Computed values

Formula	Symmetry	Functional	Cell volume per atom [Å^3/atom]
triclinic CaMgP2Te5Se	P1	rev-vdW-DF2	30.3
monoclinic Pb5SnTe6 (lead tin telluride)	C2/m	PET-OMat-S (machine-learned potential)	35.1